DFT results

cubic NiCd3 (Pm-3m, cubic) by PBEsol -> cell volume per atom 17 Å³ per atom
tetragonal In4AlP4Sb (I-4m2, tetragonal), (100) surface, slab thickness = 4.2 Å by r2SCAN -> IP 4.7 eV
tetragonal In3BiTe4 (I4/mmm, tetragonal), neutral bismuth on the indium site (site 2 of 2), 32-atom supercell by r2SCAN -> density of electronic states g(E) within roughly 0.4 eV on either side of the Fermi level 0.433 states/eV per atom
NiCu (C2/m), (001) surface, 8.5 Å film by PBEsol -> ⟨dNN⟩ 2.425 Å, slab thickness d between the centres of the outermost atoms 7.313 Å, shortest interatomic distance d_min 2.415 Å
trigonal HfCu8In3 (P3m1, trigonal), neutral hafnium on the copper site (site 4 of 4), 36-atom supercell, referenced to the pure elements by PBEsol -> E_f 1.2 eV
monoclinic Cu2HgGeS3Se (Cm, monoclinic), (010) surface, slab thickness = 11.7 Å by HISS -> IP 6.6 eV
rutile TiO2 by HSE06 -> unit-cell edge length a 4.583 Å, c lattice constant 2.947 Å, mass density 4.284 g/cm³, ⟨dNN⟩ 1.941 Å, average distance between Ti and its 6 nearest neighbours 1.953 Å; vs experiment: a = 4.593, c = 2.961 Å (rutile), density 4.25 g/cm³ (rutile, synthetic)
CaPd2GeSi (I4mm), (100) surface, 4.2 Å film by HSEsol+SOC -> work function Φ 4.0 eV
monoclinic Pb2HgS3 (C2/m, monoclinic) by r2SCAN -> cell volume per atom 26 Å³ per atom
trigonal Sc6IrSb2 (P31m, trigonal), neutral scandium vacancy defect (12-fold site), 27-atom supercell, referenced to the pure elements by PBEsol -> E_f 2.1 eV
cubic Se (Pm-3m, cubic), (111) surface, slab thickness = 9.7 Å by WC (remark: doubtful) -> density of electronic states g(E) within roughly 0.2 eV on either side of the Fermi level 0.458 states/eV per atom
Fe4Al3, slab cut parallel to the (001) plane, film thickness ~10 Å, {100}-oriented with respect to the parent cubic axes, In in place of the outermost Al by HISS (remark: doubtful) -> work function Φ 3.9 eV
monoclinic NaLa2RuO6 (P2_1/c, monoclinic), rhenium incorporated on the ruthenium sublattice, 1/4 substitution by MS0 (remark: not the ground state; doubtful: it includes the strain energy of another functional's geometry) -> substitutional energy -1.3 eV
monoclinic HfPd2Au6 (C2/m, monoclinic), (100) surface, slab thickness = 11.7 Å by PBEsol -> density of electronic states g(E) within roughly 0.2 eV on either side of the Fermi level 0.446 states/eV per atom
PbSn3SeS3 (Cm) by SOGGA -> electron band mass 0.20 m0
trigonal Hf2As (P31m, trigonal) by HSE06 -> density of electronic states g(E) within roughly 0.4 eV on either side of the Fermi level 0.593 states/eV per atom